Calculated properties

r2SCAN on HSE06 geometries run on zincblende BN, oxygen–vacancy complex (ON–VN), charge +1, spin 1/2, about Cs symmetry, nucleus: B with 4 N at 1.55 to 1.57 Å, 2.61 Å from the atom with the most spin, mean of 2 alike (remark: this charge is never the stable one) finished: CQ(¹¹B) = -0.15 MHz, site spin magnetisation (Voronoi-cell integration) = 0.004 electrons